First-principles data

- YThSi$_2$(021) surface (space group Cmcm): DFT (r2SCAN) (remark: on (021), next to Si, Th and Y) r²SCAN barrier height ΔE‡ for dissociating adsorbed N$_2$ 0.45 eV, r2SCAN dissociative adsorption energy of N$_2$ (adjacent fragments) -2.03 eV
- LaSi(010) surface (space group Cmcm): DFT (r2SCAN) (remark: on (010), next to La and Si) r²SCAN barrier height ΔE‡ for dissociating adsorbed N$_2$ 0.78 eV, energy of the N$_2$ dissociation transition state with the r2SCAN functional -0.06 eV, r2SCAN dissociative adsorption energy of N$_2$ (adjacent fragments) -2.63 eV
- Mn$_8$Si$_2$B$_3$(001) surface (space group Pmmn): DFT (r2SCAN) (remark: on the Mn side of (001), next to Mn) r²SCAN barrier height ΔE‡ for dissociating adsorbed N$_2$ 0.86 eV, r2SCAN dissociative adsorption energy of N$_2$ (adjacent fragments) -1.99 eV, energy of the N$_2$ dissociation transition state with the r2SCAN functional -0.10 eV
- Y$_2$CoRuGa$_2$(011) surface (space group Pmc2$_1$): DFT (r2SCAN) (remark: on the first side of (011), next to Co, Ga and Y) r²SCAN barrier height ΔE‡ for dissociating adsorbed N$_2$ 0.96 eV, energy of the N$_2$ dissociation transition state with the r2SCAN functional -0.58 eV, r2SCAN dissociative adsorption energy of N$_2$ (adjacent fragments) -2.23 eV
- Ba$_2$EuZn$_2$(001) surface (space group I4/mmm): DFT (r2SCAN) (remark: on (001), next to Ba, Eu and Zn) r²SCAN barrier height ΔE‡ for dissociating adsorbed N$_2$ 0.49 eV, energy of the N$_2$ dissociation transition state with the r2SCAN functional -0.34 eV, r2SCAN dissociative adsorption energy of N$_2$ (adjacent fragments) -1.82 eV